Calculated properties

Calculations on Lu3SbO3 (space group #12) with DFT (PBEsol) (remark: without LO-TO splitting) yield a top zone-centre optical mode of 559 cm-1.